| compound | space group | case | functional | remark | result | lab value |
|---|---|---|---|---|---|---|
| orthorhombic ordered CsK0.5Rb0.5Se0.5S0.5 | I212121, orthorhombic | - | HSE06 | - | mean bond length at the Se site for 8-fold coordination 3.526 Å | - |
| Al2Te3 | I41md | - | MS-B86bl | - | volume 37.3 Å³/atom | - |
| rhombohedral Al2 Ba2 Cu1 | R-3m, rhombohedral | - | MACE-MPA-0 (machine-learned potential) | without LO-TO splitting | top zone-centre optical mode 264 cm^-1 | - |
| CuAl2 | P21/m | - | PBEsol | - | room-temperature resistivity 6.3 micro-ohm cm | CuAl2 (body-centered tetragonal, I4/mcm): resistivity = 8 μΩ cm |
| rhombohedral As2 B5 Bi2 Sb1 | R3m, rhombohedral | -1% biaxial strain in the (0001) plane | PBEsol | without LO-TO splitting | top zone-centre optical mode 674 cm^-1 | - |
| orthorhombic ordered CuSn0.5Ge0.5O3 | Pmm2, orthorhombic | - | r²SCAN+D3(BJ) | not the ground state | frequency of the lowest Γ-point optical mode (negative values denote imaginary frequencies) -31.37 cm^-1 | - |
| trigonal S2 Se4 Sn2 Zr1 | P3m1, trigonal | -2.4% uniaxial strain along [0001] | rVV10 | without LO-TO splitting | top zone-centre optical mode 292 cm^-1 | - |
| MgAu2F8 | C2/m | -1.5% biaxial strain in the (001) plane | r²SCAN+D3(BJ) | - | E_strained − E_unstrained 2.868 meV per atom; mean in-plane stress σ_∥ (positive = tensile) -2.328 GPa | - |
| cubic ordered CoSn1.5Si0.5 | Pn-3m, cubic | - | r²SCAN | doubtful: the cell and its end members may not have kept one structure | mixing energy relative to CoSi2 and CoSn2 in the Fm-3m structure 149.8 meV per atom | - |
| CaMnSi2O6 | R-3 | -1% uniaxial strain along [11-20] | r²SCAN+rVV10 | - | computed band gap 1.60 eV | - |
| LiGaSTe | Cc | - | PBEsol | - | Voigt–Reuss–Hill shear modulus 16.39 GPa; Young's modulus (Voigt–Reuss–Hill average) 42.79 GPa; Hill-averaged Poisson ratio 0.306; polycrystalline P-wave velocity 3.795 km s⁻¹; transverse elastic wave velocity in the polycrystal 2.008 km s⁻¹ | - |
| NbSb4 | C2/c | - | HSE06 | - | computed band gap 0.00 eV | - |
| tetragonal Cl1 La1 O2 Pb1 | I4mm, tetragonal | - | SevenNet-l3i5 (machine-learned potential) | - | Voigt–Reuss–Hill shear modulus 12.11 GPa; Young's modulus (Voigt–Reuss–Hill average) 31.47 GPa; elastic stiffness coefficient c11 81.60 GPa; elastic stiffness coefficient c12 35.48 GPa; elastic stiffness coefficient c13 11.04 GPa; elastic stiffness coefficient c33 20.77 GPa | - |
| PdNiCuSn | I-4m2 | - | PBEsol | - | mean ρ_0 × λ over crystal directions 9.437 10⁻¹⁶ Ω m²; resistivity–mean free path product in the basal plane 11.64 10⁻¹⁶ Ω m²; ρλ along the c-axis 6.843 10⁻¹⁶ Ω m²; Hill-averaged Poisson ratio 0.369; polycrystalline P-wave velocity 4.766 km s⁻¹; transverse elastic wave velocity in the polycrystal 2.172 km s⁻¹ | - |
| Cd3HgZn2Te6 | Cm | - | PET-MAD-S 1.6 (machine-learned potential) | - | bulk elastic modulus 41 GPa | - |
| Ca2MgTe3 | P-3m1 | - | LDA | - | mean clamped-ion dielectric constant 7.463; directionally averaged long-wavelength refractive index 2.732; signed birefringence (n_ε − n_ω) 0.006 | - |